Calculated properties

Q: What does r²SCAN+rVV10 give for O2 adsorbed on α-cristobalite SiO2(101) with 4.9 NH2 per nm² (coverage 0.61 per nm², intact) (remark: the surface is metastable, as it has a lower form)?
A: The shortest non-bonded adsorbate O to surface H distance is 2.52 Å and the largest change in O–O bond distance upon adsorption is 0.001 Å.